Crystal & Case & Functional & Remark & Cu 2p3/2 BE (vs. E$_{F}$, one-point calibration to experiment) [eV] & Cu 2p3/2 relative binding energy (substrate line set to zero) [eV] \\
\hline
clean (111) surface of copper & surface Cu atom (bonded to 9 Cu, and to C of the adsorbate; 0.1 Å above the adsorbate-free surface's top heavy atom; one of 2 alike) beside the adsorbed product of the step RuCp2 → Ru(C5H5)* + C5H5*, adsorbate coverage of 1.14 per nm² & RPBE ΔSCF on r²SCAN+rVV10 geometries & its lab check passed, but had no case like this; the product may have lower forms & 932.77 & -0.04 \\